Simulation summary

| Compound | Case | Functional | Remark | Result |
|---|---|---|---|---|
| O-site N dopant in a-InGaZnO₄ | nearest neighbors of the original O atom: Ga (1.85 Å), Zn (2.05 Å), In (2.16 Å), In (2.55 Å) | r2SCAN | a learned potential made the glass; not checked against measurements, and a related check on crystals missed; one site in one model | transition level (+/-) above Ev 0.60 eV |
| *CHNH → *CNH + *H over Ru(101̄5) | - | rev-vdW-DF2 | - | C-H bond length in the transition state (breaking bond) 1.52 angstrom; modulus of the imaginary harmonic frequency of the transition structure on a rigid slab 750 cm^-1; Q_ads^TS (Bader, net) -0.75 e; ΔZPE‡ (forward) -0.11 eV |